First-principles data

Si₂N₂O on (001) silicon, Si dangling bond (backed by three Si, a centre of the Pb family) near the interface, 0.8 Å into the Si from interface 1, total charge 0, reaction: Si• + HF → Si-F + H; HSE06 (remark: one path at one site in one model; the released atom ends up bonded, not free; an end point may not be fully relaxed; the path dips below its start; not checked against measurements); energy of the initial state relative to the neutral dangling bond alone and HF in the gas: 0.42 eV
dangling bond on an In atom bonded to two As and one O, close to the interface of In-terminated InAs(001) with HfO₂, 0.3 Å into the InAs from interface 1, the upper cation-terminated (001) face of InAs against HfO2, total charge 0, reaction: In• + HF → In-F + H; RPBE (remark: one path at one site in one model; the released atom ends up bonded, not free; not checked against measurements); energy of the initial state relative to the neutral dangling bond alone and HF in the gas: 0.54 eV; energy of the transition state relative to the neutral dangling bond alone and HF in the gas: 1.01 eV; energy of the final state relative to the neutral dangling bond alone and HF in the gas: 0.25 eV; reaction energy from separated reactants to separated products: 1.35 eV
Si dangling bond back-bonded to three N atoms near the interface of Si₃N₄ on the polar faces of GaN, 1.0 Å into the amorphous Si3N4 from interface 2, the N face, (000-1), of GaN against Si3N4, total charge 0, reaction: Si• + HF → Si-F + H; RPBE (remark: one path at one site in one model; the released atom ends up bonded, not free; not checked against measurements); energy of the initial state relative to the neutral dangling bond alone and HF in the gas: 0.37 eV; energy of the transition state relative to the neutral dangling bond alone and HF in the gas: 0.62 eV; reaction energy from separated reactants to separated products: -0.23 eV
unsaturated bond on a Si atom bonded to three other Si atoms, close to the interface of HfO₂ on Si(001), 0.6 Å into the Si from interface 1, the upper (001) face of Si against HfO2, total charge 0, reaction: among the atoms of Si• + HF, a step that breaks Si-Si, Hf-F and O-H and forms Si-F, Si-H and O-Hf; r2SCAN (remark: one path at one site in one model; an end point may not be fully relaxed; not checked against measurements); energy of the initial state relative to the neutral dangling bond alone and HF in the gas: -0.96 eV; reaction energy from separated reactants to separated products: 0.54 eV
•C≡Si_3 centre near the polar-face 4H-SiC/SiO₂ interface, 0.8 Å into the 4H-SiC from interface 2, the C face, (000-1), of 4H-SiC against SiO2, total charge 0, reaction: C• + HF → C-F + H; LC-ωPBE (remark: one path at one site in one model; not checked against measurements); energy of the initial state relative to the neutral dangling bond alone and HF in the gas: 0.72 eV; energy of the transition state relative to the neutral dangling bond alone and HF in the gas: 3.56 eV; energy of the final state relative to the neutral dangling bond alone and HF in the gas: 2.21 eV; reaction energy from separated reactants to separated products: 2.13 eV
silicon dangling bond back-bonded to three carbon atoms near the interface of Al₂O₃ with the (0001) face of 4H-SiC, 0.8 Å into the 4H-SiC from interface 1, the Si face, (0001), of 4H-SiC against Al2O3, total charge 0, reaction: Si• + HF → Si-F + H; RPBE (remark: one path at one site in one model; not checked against measurements); energy of the initial state relative to the neutral dangling bond alone and HF in the gas: 0.30 eV; energy of the final state relative to the neutral dangling bond alone and HF in the gas: 0.36 eV; reaction energy from separated reactants to separated products: -0.25 eV
three-coordinated Si bonded to one Ge, one O and one Si near the interface of HfO₂/SiO₂ on Si₀.₅Ge₀.₅(001) biaxially strained to Si, 0.7 Å into the Si0.5Ge0.5 from interface 1, the upper (001) face of Si0.5Ge0.5 against SiO2, total charge 0, reaction: Si• + HF → Si-F + H; r2SCAN (remark: one path at one site in one model; the released atom ends up bonded, not free; not checked against measurements); energy of the initial state relative to the neutral dangling bond alone and HF in the gas: -0.21 eV; energy of the transition state relative to the neutral dangling bond alone and HF in the gas: 0.79 eV; energy of the final state relative to the neutral dangling bond alone and HF in the gas: -0.94 eV; reaction energy from separated reactants to separated products: -0.14 eV
Si dangling bond backed by two O and one Si near the SiO₂/Si(001) interface (model 2), 0.9 Å into the amorphous SiO2 from interface 1, total charge 0, reaction: Si• + HF → Si-F + H; r²SCAN+rVV10 (remark: one path at one site in one model; the released atom ends up bonded, not free; an end point may not be fully relaxed; not checked against measurements); energy of the initial state relative to the neutral dangling bond alone and HF in the gas: -0.46 eV; reaction energy from separated reactants to separated products: -0.63 eV
a Ga dangling bond (backed by two As and one O) near the interface of Al2O3 on Ga-terminated GaAs(001), 0.8 Å into the GaAs from interface 1, the upper cation-terminated (001) face of GaAs against Al2O3, total charge 0, reaction: Ga• + HF → Ga-F + H; r²SCAN+rVV10 (remark: one path at one site in one model; the released atom ends up bonded, not free; the start is hardly a minimum; not checked against measurements); energy of the initial state relative to the neutral dangling bond alone and HF in the gas: -0.30 eV
Ga dangling bond back-bonded to three N atoms near the interface of SiO₂ on the polar faces of Al₀.₂₅Ga₀.₇₅N, 0.6 Å into the Al0.25Ga0.75N from interface 1, the metal face, (0001), of Al0.25Ga0.75N against SiO2, total charge 0, reaction: among the atoms of Ga• + HF, a step that breaks O-H and forms O-H; r2SCAN (remark: one path at one site in one model; the reactants have a lower arrangement; not checked against measurements); energy of the initial state relative to the neutral dangling bond alone and HF in the gas: -1.02 eV
a Si dangling bond (backed by two Si and one Ge) near the interface of SiO2 on Si0.5Ge0.5(001) strained to Si, 0.8 Å into the Si0.5Ge0.5 from interface 2, total charge 0, reaction: Si• + HF → Si-F + H; HSE06 (remark: one path at one site in one model; the bonds that change differ from those named; the released atom ends up bonded, not free; not checked against measurements); energy of the initial state relative to the neutral dangling bond alone and HF in the gas: 0.06 eV; energy of the transition state relative to the neutral dangling bond alone and HF in the gas: 1.42 eV; energy of the final state relative to the neutral dangling bond alone and HF in the gas: -0.63 eV; reaction energy from separated reactants to separated products: 0.44 eV
Ge dangling bond backed by two Si and one Ge near the interface of SiO₂ on relaxed Si₀.₂₅Ge₀.₇₅(001), 1.4 Å into the Si0.25Ge0.75 from interface 1, total charge 0, reaction: Ge• + HF → Ge-F + H; HISS (remark: one path at one site in one model; the released atom ends up bonded, not free; not checked against measurements); energy of the initial state relative to the neutral dangling bond alone and HF in the gas: -0.16 eV; energy of the transition state relative to the neutral dangling bond alone and HF in the gas: 1.74 eV; energy of the final state relative to the neutral dangling bond alone and HF in the gas: 0.27 eV; reaction energy from separated reactants to separated products: 1.29 eV
a Si dangling bond (backed by three Si) near the interface of HfO2/SiO2 on Si(001), 0.6 Å into the Si from interface 4, the lower (001) face of Si against SiO2, total charge 0, reaction: Si• + HF → Si-F + H; r²SCAN+rVV10 (remark: one path at one site in one model; the released atom ends up bonded, not free; the reactants have a lower arrangement; not checked against measurements); energy of the initial state relative to the neutral dangling bond alone and HF in the gas: -0.38 eV
a Si dangling bond (backed by three N) near the interface of Si3N4 on the polar faces of Al0.25Ga0.75N, 1.0 Å into the amorphous Si3N4 from interface 2, the N face, (000-1), of Al0.25Ga0.75N against Si3N4, total charge 0, reaction: Si• + HF → Si-F + H; HISS (remark: one path at one site in one model; the released atom ends up bonded, not free; the start is hardly a minimum; not checked against measurements); energy of the initial state relative to the neutral dangling bond alone and HF in the gas: -0.38 eV
As dangling-bond centre with one As, one Ga and one In neighbour near the interface of Al₂O₃ and As-terminated In₀.₅Ga₀.₅As(001), 1.4 Å into the In0.5Ga0.5As from interface 2, the lower As-terminated (001) face of In0.5Ga0.5As against Al2O3, total charge 0, reaction: among the atoms of As• + HF, a step that breaks As-H and forms As-H; RPBE (remark: one path at one site in one model; not checked against measurements); energy of the initial state relative to the neutral dangling bond alone and HF in the gas: -0.65 eV; reaction energy from separated reactants to separated products: 2.25 eV
three-coordinated Si bonded to one Ge, one O and one Si near the interface of HfO₂/SiO₂ on Si₀.₇₅Ge₀.₂₅(001) biaxially strained to Si, 0.6 Å into the Si0.75Ge0.25 from interface 1, the upper (001) face of Si0.75Ge0.25 against SiO2, total charge 0, reaction: Si• + HF → Si-F + H; LC-ωPBE (remark: one path at one site in one model; the released atom ends up bonded, not free; an end point may not be fully relaxed; the reactants have a lower arrangement; not checked against measurements); energy of the initial state relative to the neutral dangling bond alone and HF in the gas: -0.03 eV